crystal, space group, case, method, remark, E_f [eV]
Nd4PmTm3Se8, R-3m, "neutral Tm vacancy, Tm-rich", r²SCAN+rVV10, -, 1.1
double perovskite Sr2NiTeO6, C2/m, "neutral Te vacancy, Te-rich", r²SCAN+U, -, 10.6
Sc3NiSi3, C2/m, "neutral Sc vacancy, site 4i at 0.24 0 0.23, Sc-rich", r²SCAN, -, 3.4
benitoite-type BaZrSi3O9, -, "neutral O vacancy, oxygen-rich environment, crystallographic site 6k at (x, y, z) = (0.42, 0.28, 0.25)", r²SCAN, -, 5.9
CaTi2O4, "Cmcm, #63", "neutral Ca vacancy, μ_Ca at the Ca-rich limit", r²SCAN+U, -, 3.6
A-site-ordered perovskite YMn3Al4O12, -, "neutral O vacancy, μ_O at the O-rich limit", r²SCAN+U, -, 5.1
CaGe, "Cmcm, #63", "neutral Ge vacancy, μ_Ge at the Ge-rich limit", r²SCAN, -, 1.9
MgAg2In, "Fm-3m, #225", "neutral In vacancy, μ_In at the In-rich limit", r²SCAN, ends as Ag on In's site beside a vacancy of Ag, 0.3